DFT-HSE06 predicts that an O vacancy with added 2 H near the interface of SiO2 on Si(001) (model 3) (1.8 Å into the amorphous SiO2 from interface 1) (remark: one site in one model; its depth differs with its charge; not checked against measurements) has a binding energy (positive if bound) relative to 2 separate atoms of interstitial H 5.4 Å into the amorphous SiO2 (Fermi level at the VBM of Si) of 1.63 eV, a binding energy (positive if bound) relative to 2 separate atoms of interstitial H 5.4 Å into the amorphous SiO2 (Fermi level at mid-gap of Si) of 2.75 eV and a binding energy (positive if bound) relative to 2 separate atoms of interstitial H 5.4 Å into the amorphous SiO2 (Fermi level at the CBM of Si) of 3.86 eV.